* tetragonal CuAl2 (I4/mcm, tetragonal), I at a vacancy trap on the Cu sublattice, I next to 3 Cu and 10 Al, one Al atom moved from its own site to a site of Cu: r2SCAN d_min(I-Cu) 2.62 Å, d_min(I-Al) 2.79 Å, distance from I to the nearest ideal Al lattice site (vacant) 0.23 Å